Compound & Space group & Functional & Remark & Formation energy referenced to the R3m phases of GeSbTe3 and SiSbTe3 [meV atom⁻¹] \\
\hline
Si2GeSb3Te9 & Cm & MACE-MPA-0 (machine-learned potential) & doubtful: it includes the strain energy of another functional's geometry & -1.152 \\
SiGe2Sb3Te9 & Cm & r²SCAN+rVV10 & doubtful: it includes the strain energy of another functional's geometry & -4.4 \\